DFT results

La2AgSi, slab cut parallel to the (010) plane, thickness: approx. 9 Å, indexing: ordered cell, substitution: Au for outermost Ag; AM05; vacuum work function: 2.40 eV